Simulation summary

We ran transition-state theory on rev-vdW-DF2//r2SCAN+rVV10 (no better than guessing on published processes) on the initial uptake of bis(ethylcyclopentadienyl)ruthenium after the inhibitor acetylacetone (enol) (100 Pa; a layer with a one-molecule gap in each cell wherever it stays) on adsorbate-free Ru(0001) paired with hydroxylated monoclinic-phase ZrO2(-111) bearing 4.5 bridging OH per square nanometre (at 10 Pa precursor) (remark: this method missed its lab check on sticking probabilities; first steps on ideal surfaces, not a film's selectivity; this approach missed its lab check on selectivity; uptake on Ru(0001) may be too high; uptake on ZrO2 may be too low) and found that its log10 uptake rate on Ru(0001) minus log10 uptake rate on ZrO2 at 150 °C is 21.3, its log10 uptake rate on Ru(0001) minus log10 uptake rate on ZrO2 at 250 °C is 17.3 and its log10 uptake rate on Ru(0001) minus log10 uptake rate on ZrO2 at 350 °C is 14.5.